DFT-PBEsol gives Cd3HgTe4 (No. 8) a lattice constant a of 17.02 Å, a lattice constant b of 4.594 Å, a lattice constant c of 7.943 Å, a density of 6.337 g/cm³, a mean distance to the nearest neighbour of 2.812 Å and a β of the conventional cell of 117.8 °.